Formula	Space group	Functional	Result
MnRu2Si	P4/mmm, #123	r²SCAN with spin–orbit coupling	orbital moments (spins along a, Ru) 0.014 μB; orbital moments (spins along a, Mn) 0.027 μB
MnNbTaB4	Imm2, #44	r²SCAN with spin–orbit coupling	orbital moments (spins along a, Ta) 0.013 μB; orbital moments (spins along c, Ta) 0.006 μB; orbital moments (spins along c, Mn) 0.038 μB